DFT results

- orthorhombic ordered Ge₀.₂₅Si₀.₇₅O₂ in Immm, No. 71, Al substitutional on Si (Al_Si) (site 2 of 2), substitution level 1/9: DFT-PBE substitution energy E_sub 0.68 eV